The reaction O-H* + O-WF5* → (O)2WF4* + HF (later ligand exchange; following O-H* + WF6 → O-WF5* + HF; the grafted W is bonded to one O of the surface) on amorphous SiO₂ surface with an OH density of 4.1 nm⁻² (A = 1.45 nm² per surface cell) was studied in r²SCAN+rVV10 (remark: not checked against measurements; one patch of a glass that a learned potential made), where its reaction energy (to the separated products) equals 0.79 eV, its reaction energy (to the separated products, at the best site found) equals 0.72 eV, its reaction energy (to the adsorbed products, before desorption) equals 0.37 eV and its desorption energy of the gaseous product equals 0.42 eV.

a free-standing (010) film of 6 cation layers cut from polar orthorhombic (Pca21) HfO2 (polar axis c, with 2 HF taken up on each face per 26 Å² cell) was studied in one-shot HSE06 on r²SCAN+rVV10 orbitals and geometries (remark: this method missed its lab check; sensitive to the arrangement of H; the k-mesh can miss a band edge), where its ionisation energy (from the bulk band edge, mean of both faces) equals 8.64 eV.

Within r²SCAN, Ca(Ga)-v(N) in wurtzite GaN (overall spin moment 0 μB when the defect charge is +2, 1 μB when it is +1) (remark: from an extrapolated curve; such barriers missed their lab check, and real ones can be far lower) is found to have a classical capture barrier from the configuration-coordinate curves (electron capture at charge +2) of 0.41 eV.

A surface O atom (bonded to H and Al, and to Si of the adsorbate; 0.1 Å below the adsorbate-free surface's top heavy atom) beside intact adsorbed SiCl4 on amorphous Al2O3 with 7.2 OH per nm² (coverage 0.90 per nm²) was studied in r²SCAN+rVV10 (remark: one small patch, and a learned potential made the glass; the surface is metastable, as it has a lower form; a bond of the surface opens), where its bond length O-H equals 0.98 Å, its bond length O-Al equals 1.89 Å and its bond length O-Si (to the adsorbate) equals 1.73 Å.

Within harmonic transition-state theory on RPBE//rev-vdW-DF2, the reaction Ta(CH3O)3(NH2)* → Ta(CH3O)3(NH)* + H* on N-terminated ε-TaN(10-11) (remark: a stray imaginary mode, so a lower structure may lie near) is found to have a log10 of the forward rate constant in s⁻¹ (200 °C) of 4.3, a log10 of the forward rate constant in s⁻¹ (300 °C) of 5.9, a log10 of the forward rate constant in s⁻¹ (400 °C) of 7.1 and a log10 of the backward rate constant in s⁻¹ (300 °C, per site at unit coverages) of -0.6.

Within RPBE, a regular Al-O bond near the interface of Al2O3 on Al0.25Ga0.75N(0001) (1.6 Å into the amorphous Al2O3 from interface 1, the Ga face, (0001), of Al0.25Ga0.75N against Al2O3, total charge 0, reaction: Al-O + H2 → Al-H + H-O) (remark: one path at one site in one model; the end is hardly a minimum; not checked against measurements) is found to have a reverse barrier of 0.00 eV and a reaction energy (final less initial state) of 0.49 eV.

H at an interstitial site in amorphous In-Sn-Zn oxide (In:Sn:Zn = 3:1:2 at. ratio) (structure 4, 145 atoms per cell, E_F = E_C, μ = ½E(H₂)) was studied in HISS (remark: a learned potential made the glass; the activation energy is too high, to judge by measurements), where its lowest formation energy plus long-range migration barrier (charge +1) equals 0.25 eV.

Within r²SCAN, an O atom (bonded to 3 In and 1 Ga; 3.34 Å from the defect) at an O vacancy holding two H (charge +2; as one H on metal and a hydroxyl; the missing O was bonded to 3 In; nearest metals In at 2.0 Å, In at 2.1 Å, In at 2.3 Å, Zn at 3.1 Å and In at 3.2 Å) in InGaZnO₄ (amorphous) (remark: not checked against measurements; a learned potential made the glass; without the cell's charged background, about 0.2 eV higher per unit of positive charge; with the core hole its sign may differ) is found to have an initial-state O 1s binding-energy shift (relative to its element's mean in the defect-free film) of 0.73 eV and an initial-state O 1s binding-energy shift (relative to the same atom without the defect) of 0.05 eV.